Calculations on zinc-blende CdS [F-43m] (+3% uniaxial strain along [001]) with DFT-PBEsol (remark: doubtful) yield an ε(0) of 10.0. Experiment gives unstrained CdS (hexagonal, P63mc) a static permittivity of 8.9 (single crystal).
With DFT-PBE, we obtain for lithium niobate [C2/m, no. 12] a directionally averaged hole effective mass (harmonic mean) of 1.657 m_e.
With DFT-PBEsol, we obtain for GaAlPAs [Pmm2, no. 25] (-2.4% axial strain in the [010] direction) a CBM effective mass of 0.32 m_e.
With HSE06@PBE, we obtain for ordered In0.75Al0.25N [Cm, no. 8] (biaxially strained by +1.5% in the (001) plane, cell otherwise fixed) a theoretical E_g of 1.23 eV.
With DFT-PBEsol, we obtain for ordered Sn0.5Ge2.5N4 [Pm, no. 6] (under biaxial strain of -3.6% in the (001) plane) an E_strain of 29.96 meV/atom and a direction-averaged in-plane stress σ_ip (positive for tension) of -10.46 GPa.
With optB88-vdW, we obtain for Al2Ga2SbBi3 [Pm, no. 6] (remark: doubtful) an electronic density of states near the Fermi level (within about 0.2 eV) of 0.320 states/eV per atom.
With DFT (LDA), we obtain for zinc chloride [Ibam, no. 72] (remark: doubtful) a directionally averaged hole effective mass (harmonic mean) of 1.141 m_e.
With DFT-PBE, we obtain for the hafnium tantalum niobium carbide Hf2Ta2NbC5 [R-3m, no. 166] (biaxially strained by +2% in the (0001) plane, cell otherwise fixed) a theoretical E_g of 0.00 eV.
Calculations on diamond-cubic germanium [Fd-3m, no. 227] with PBE0 yield a theoretical E_g of 0.66 eV.
With PET-OMat-S (machine-learned potential), we obtain for Ge5C3 [P-43m, no. 215] (-1% axial strain in the [001] direction) a mean atomic volume of 14.7 Å3/atom.
Calculations on the hafnium tantalum carbide HfTa2C3 [I4/mmm, no. 139] (uniaxial strain ∥ [100]: +1.6%, transverse dimensions constant) with DFT-r2SCAN yield an electronic density of states near the Fermi level (within about 0.2 eV) of 0.275 states/eV per atom.
With DFT-PBE, we obtain for Ge2COS [Cc, no. 9] (under biaxial strain of +0.75% in the (001) plane) a mean atomic volume of 18.5 Å3/atom.